DFT results

Calculations on ZrTa2Fe3 (P4/mmm, tetragonal) (spins alternating (110) planes) with DFT (r2SCAN) yield an electronic DOS in a window of about ±0.4 eV centered on the Fermi energy of 0.756 states/eV per atom, a maximum site-projected spin moment of 1.381 μB and an energy relative to the ferromagnetically initialized state of 64.41 meV per Fe atom.
With DFT (PBEsol), we obtain for Fe3Al2Si4 (Cmcm, orthorhombic) an electronic DOS in a window of about ±0.4 eV centered on the Fermi energy of 0.306 states/eV per atom.
With DFT (PBEsol), we obtain for IrIn2 (Fddd, orthorhombic) (-1.5% biaxial strain in the (001) plane) an electronic DOS in a window of about ±0.4 eV centered on the Fermi energy of 0.522 states/eV per atom, an elastic strain energy of 6.546 meV per atom and a mean biaxial stress (tension positive) of -3.655 GPa.
Calculations on Ta6VCrMn8 (I4/mmm, tetragonal) with SCAN+rVV10 yield an electronic DOS in a window of about ±0.4 eV centered on the Fermi energy of 0.489 states/eV per atom.